DFT results

InGeS$_3$ (C2/m) by M06 → calculated band gap 2.06 eV
TiAuIn (P63/mmc) by PBEsol → ab-plane ρ × λ 25.34 10⁻¹⁶ Ω m², ρ$_0$ × λ (∥ c) 4.722 10⁻¹⁶ Ω m², ν$_H$ 0.342, polycrystalline longitudinal elastic wave velocity v$_l$ 4.171 km/s, S-wave velocity of the polycrystalline material 2.045 km/s, Debye temperature Θ$_D$ from the average sound velocity 260.7 K